DFT results

| Formula | Symmetry | Theory | Hill-averaged Poisson ratio | Aggregate compressional wave velocity V<sub>P</sub> [km s⁻¹] | Aggregate shear-wave velocity V<sub>S</sub> [km s⁻¹] | Debye temperature Θ<sub>D</sub> from the average sound velocity [K] |
|---|---|---|---|---|---|---|
| Sr2HfAlO6 | Fm-3m | r2SCAN meta-GGA | 0.261 | 6.856 | 3.899 | 559.1 |